Computed values

Within r2SCAN, Cl at an Al site of the [001] Σ5 (310) symmetric tilt grain boundary in θ-CuAl2 (substitutional at an Al site 2.6 Å from the GB plane, one solute per 0.91 nm²) (remark: not checked against measurements; the solute relaxes over 1 Å off that site) is found to have a segregation energy relative to a substitutional site in bulk CuAl2 (negative = favorable segregation) of -0.34 eV.